Hf-doped SrZrO₃ perovskite (2 Hf replacing Zr per 8 f.u.), one quasi-random cell, stress-free, space group P21/m by HSE06 on r2SCAN+rVV10 geometries (remark: not checked against measurements) → computed energy gap 5.4 eV
rock-salt GaN co-doped with 4.17 at.% Be and 4.17 at.% Sn (cation basis), stress-free, one quasi-random Ga44Be2Sn2N48 cell by HSE06 on r2SCAN+rVV10 geometries (remark: this method missed its lab check) → computed energy gap (counting any defect levels) 1.9 eV
wz-Al₀.₆₇Sc₀.₃₃N:Mg,Si with 4.17% Mg and 4.17% Si as percentages of all cation sites, stress-free, one quasi-random Al28Sc16Si2Mg2N48 cell by HSE06 on r2SCAN+rVV10 geometries (remark: this method missed its lab check) → computed energy gap (counting any defect levels) 4.4 eV
antiparallel MgCl₂/ZrS₂ heterobilayer with AbC AcB stacking (MgCl₂ on top), sites lettered from the bottom, anions in capitals, strained to a common lattice by rev-vdW-DF2 with spin-orbit coupling (remark: not checked against measurements) → computed energy gap 1.0 eV